Calculated properties

1. the reactant complex of the gas-phase ligand exchange HfH3Cl + BH3 → HfH4 + BH2Cl, singlet: ωB97X-D3(BJ) Hf-Cl internuclear distance for the bond broken in going from reactants to products 2.33 Å, bond order (Mayer) of the Hf–Cl bond broken on going from reactants to products 1.16, B-H internuclear distance for the bond broken in going from reactants to products 1.26 Å, bond order (Mayer) of the B–H bond broken on going from reactants to products 0.65, Hf-H bond distance (bond that forms during the reaction) 2.09 Å, Hf–H Mayer BO (bond made in the reaction) 0.32
2. gas-phase reaction HfCl3F + HCl → HfCl4 + HF: ωB97X-D3(BJ) r_Hf–Cl (new bond in product 1) 2.31 Å, MBO(Hf–Cl) for the new bond in the first product 1.17, Hirshfeld charge of Hf in the first product 0.66 e, length of the new hydrogen–fluorine bond in the second reaction product 0.93 Å, H–F Mayer bond order in the second product (new bond) 0.97
3. entrance-channel complex of the protolysis HfCl4(g) + HN(CH3)2(g) → Hf(N(CH3)2)Cl3(g) + HCl(g), total electron spin 0: ωB97X-D3(BJ) Hf-Cl internuclear distance for the bond broken in going from reactants to products 2.35 Å, bond order (Mayer) of the Hf–Cl bond broken on going from reactants to products 1.06, H-N internuclear distance for the bond broken in going from reactants to products 1.02 Å, bond order (Mayer) of the H–N bond broken on going from reactants to products 0.94, Hf-N bond distance (bond that forms during the reaction) 2.41 Å, Hf–N Mayer BO (bond made in the reaction) 0.39